First-principles data

Li2MgBr2Cl2 in Cmmm / TM / enthalpy of mixing ΔH_mix from the Cmmm end members Li2MgBr4 and Li2MgCl4: 9.836 meV atom⁻¹
TiNi2Al3 in P4/mmm / r2SCAN meta-GGA / heat of formation: -0.6 eV per atom
BaCaZnAs2 in Cmc21 / r2SCAN meta-GGA (remark: without LO-TO splitting) / highest-frequency Γ mode without LO–TO splitting: 249 cm-1
cubic CuCrTa2 in Fm-3m, no. 225 / DFT (PBEsol) / density of states N(E) averaged over approximately E_F ± 0.2 eV: 0.818 states/eV per atom / average v_F: 3.267 10⁵ m/s / Hill-averaged shear modulus G_H: 51.87 GPa / Hill-averaged Young's modulus: 144.3 GPa / elastic stiffness constant C11: 270.4 GPa / elastic stiffness constant C12: 196.2 GPa
monoclinic AuAgSr2O4 in C2/m, no. 12, (100) in-plane biaxial strain of +0.5% / DD-RSH-CAM / calculated band gap: 2.3 eV
trigonal Pt2Ru in P-3m1, no. 164 / RPA@r2SCAN / heat of formation: 0.0 eV per atom
tetragonal V2TaN3 in P4/mmm, no. 123, lattice fixed to that of TaNb2N3 / r2SCAN meta-GGA / density of states N(E) averaged over approximately E_F ± 0.2 eV: 0.500 states/eV per atom / spin polarization near the Fermi level: 20.49 % / largest atomic spin magnetic moment: 1.097 Bohr magnetons
α-MgCl2 in R-3m, no. 166, +3.6% [1-100]/[11-20] shear strain / r2SCAN+D3(BJ) / minimum optical phonon frequency ω_min at the Γ point (imaginary modes negative): 158.0 cm-1
trigonal VTaN in P-3m1, no. 164 / LAK / density of states N(E) averaged over approximately E_F ± 0.2 eV: 0.610 states/eV per atom
trigonal ZrAgRbF6 in P312, no. 149 / DFT (PBEsol) / heat of formation: -2.9 eV per atom
trigonal TaTiS3Se in P3m1, no. 156 / HSE06 hybrid DFT / density of states N(E) averaged over approximately E_F ± 0.2 eV: 0.306 states/eV per atom
Hf2WN3 in I4/mmm / r2SCAN meta-GGA / cell volume per atom: 11 A^3/atom
Pt7Ni2 in P-31m, +1.6% biaxial strain in the (11-20) plane / r2SCAN meta-GGA / cell volume per atom: 15 A^3/atom
cubic Tl2PdBr6 in Fm-3m, no. 225 / r2SCAN meta-GGA (remark: doubtful: two programs disagree under PBEsol) / crystal density: 6.036 g/cm^3
rhombohedral PdFe7 in R-3m, no. 166 / HISS / cell volume per atom: 13 A^3/atom
InGaBP3 in P3m1 / DFT (PBEsol) / Hill-averaged shear modulus G_H: 46.40 GPa / Hill-averaged Young's modulus: 118.4 GPa / elastic stiffness constant C11: 136.8 GPa / elastic stiffness constant C12: 57.39 GPa / elastic stiffness constant C13: 49.19 GPa
SrNiAgGa in R3m / HSE06 hybrid DFT / density of states N(E) averaged over approximately E_F ± 0.2 eV: 0.474 states/eV per atom / average v_F: 7.074 10⁵ m/s
cubic BiRb2IO6 in Fm-3m, no. 225 / MACE-MPA-0 (machine-learned potential) / polycrystalline P-wave velocity: 4.960 km s⁻¹ / S-wave velocity of the polycrystalline material: 2.837 km s⁻¹ / Debye temperature (elastic): 372.9 K
rhombohedral GeSc2SeTe3 in R3m, no. 160 / rVV10 / cell volume per atom: 29 A^3/atom
rhombohedral CuSiAsS in R3m, no. 160 / TPSS (remark: doubtful: it includes the strain energy of another functional's geometry) / heat of formation: -0.2 eV per atom
rhombohedral Mo2TaN3 in R32, no. 155 / OFR2 / cell volume per atom: 10 A^3/atom
monoclinic InB3Sb4 in Cm, no. 8 / OFR2 (remark: doubtful: it includes the strain energy of another functional's geometry) / heat of formation: 0.4 eV per atom
rhombohedral ZnCd2BeTe4 in R3m, no. 160 / r2SCAN+D3(BJ) (remark: doubtful: it includes the strain energy of another functional's geometry) / heat of formation: -0.4 eV per atom
PdPt3Ag4 in C222 / r2SCAN meta-GGA / density of states N(E) averaged over approximately E_F ± 0.4 eV: 0.706 states/eV per atom / largest normal-mode wavenumber at the simulation cell's Brillouin-zone center: 193.6 cm-1 / enthalpy of mixing ΔH_mix from the I41/amd end members PdAg and PtAg: -5.109 meV atom⁻¹
hexagonal Ga3Rh2Y in P6/mmm, no. 191 / r2SCAN meta-GGA (remark: doubtful) / c-axis resistivity scaling figure of merit (ρ_0λ): 8.749 10⁻¹⁶ Ω m²
tetragonal TiZr4TaN6 in P4mm, no. 99 / PET-OMat-S (machine-learned potential) / Hill-averaged shear modulus G_H: 123.9 GPa / Hill-averaged Young's modulus: 319.2 GPa / elastic stiffness constant C11: 416.8 GPa / elastic stiffness constant C12: 224.2 GPa / elastic stiffness constant C13: 130.4 GPa / elastic stiffness constant C33: 458.9 GPa
tetragonal InLuY2O in P4/mmm, no. 123, at p = 15 GPa / DFT (PBEsol) / cell volume per atom: 18 A^3/atom
W6MoSn in Pm-3 / HSE06 hybrid DFT / heat of formation: 0.3 eV per atom
orthorhombic MoWO4 in Cmmm, no. 65 / DFT (PBEsol) / polycrystalline P-wave velocity: 7.556 km s⁻¹ / S-wave velocity of the polycrystalline material: 4.149 km s⁻¹ / Debye temperature (elastic): 621.6 K
tetragonal In3Cu3NbTa in P4mm, no. 99 / r2SCAN+SOC / density of states N(E) averaged over approximately E_F ± 0.2 eV: 0.483 states/eV per atom
hexagonal NbZrAs2 in P-6m2, no. 187 / PBEsol+DMFT / calculated band gap: 0.0 eV
hexagonal CdMg5O6 in P-6m2, no. 187 / HSE06+BSE / ground-state direct-exciton binding energy: 0.689 eV / lowest dipole-allowed exciton energy: 2.586 eV / onset of the high-absorption region (α ≥ 10/μm): 2.515 eV